1. AuRhGe2S6 (R-3m, no. 166): r2SCAN+rVV10 (remark: the magnetic order is undecided) net magnetization 0.1 μB/atom
2. Tb2SI2 (R-3m, no. 166): rev-vdW-DF2 (remark: 4f moments left out) net magnetization 0.0 μB/atom
3. RbAgSnBi2 (Pnma, no. 62): r2SCAN+rVV10 net magnetization 0.0 μB/atom
4. NaCl-type ScP: r2SCAN+rVV10 net magnetization 0.0 μB/atom
5. Cs2Ga2(O2)(PO4)2 (P-1): r2SCAN+U net magnetization 0.0 μB/atom
6. Hf2CdB3 (R-3m, no. 166): r2SCAN net magnetization 0.0 μB/atom
7. K2NiF4-type Ca2GeO4 (I4/mmm, no. 139): r2SCAN net magnetization 0.0 μB/atom
8. TiW3Si2 (F222, no. 22): r2SCAN net magnetization 0.0 μB/atom
9. TiAg (P-3m1, no. 164): r2SCAN net magnetization 0.0 μB/atom
10. YSbSe4 (Cc, no. 9): r2SCAN+rVV10 net magnetization 0.0 μB/atom
11. Fe14O19(OH)4·2H2O (C2, no. 5): r2SCAN+U+rVV10 net magnetization 0.0 μB/atom
12. LaMoN3 (P4mm, no. 99): r2SCAN net magnetization 0.0 μB/atom
13. Ca2Mn2P3H (Cmcm, no. 63): r2SCAN net magnetization 0.0 μB/atom
14. La2Rh3C2 (Cm, no. 8): r2SCAN net magnetization 0.0 μB/atom
15. YBO3 (R-3c, no. 167): r2SCAN net magnetization 0.0 μB/atom
16. CuScO(AsO4) (Pnma, no. 62): r2SCAN+U (remark: the magnetic order is undecided) net magnetization 0.0 μB/atom
17. Ti2MoCr (R-3m): r2SCAN net magnetization 0.0 μB/atom
18. CeCrCoB6 (Imm2, no. 44): r2SCAN (remark: the magnetic order is undecided) net magnetization 0.0 μB/atom
19. ordered Mg0.75Zn0.25O (Cm, no. 8): r2SCAN net magnetization 0.0 μB/atom
20. IrCuSi2 (C2/c, no. 15): r2SCAN net magnetization 0.0 μB/atom
21. Fe3GaO6 (Pna21, no. 33): r2SCAN+U net magnetization 0.0 μB/atom
22. V3PdSb3 (Ama2, no. 40): r2SCAN+rVV10 net magnetization 0.0 μB/atom
23. NaLaMgWO6 (F-43m): r2SCAN net magnetization 0.0 μB/atom
24. akimotoite (MgSiO3) (R-3, no. 148): PBEsol net magnetization 0.0 μB/atom
25. LiAlGe2As4 (I-4, no. 82): r2SCAN+rVV10 net magnetization 0.0 μB/atom
26. Pt4Au5P (P-3m1, no. 164): r2SCAN net magnetization 0.0 μB/atom
27. Sn2TaO6 (C2, no. 5): r2SCAN+rVV10 net magnetization 0.0 μB/atom
28. SbAs3Te6 (P21/m, no. 11): r2SCAN+rVV10 net magnetization 0.0 μB/atom
29. Sr2TiSiO6 (P212121): r2SCAN+rVV10 net magnetization 0.0 μB/atom
30. La2PtBiSb (P-6m2, no. 187): r2SCAN+D4 net magnetization 0.0 μB/atom
31. InGeSi (P-3, no. 147): r2SCAN net magnetization 0.0 μB/atom
32. TaCN3 (P2/m, no. 10): r2SCAN+rVV10 net magnetization 0.0 μB/atom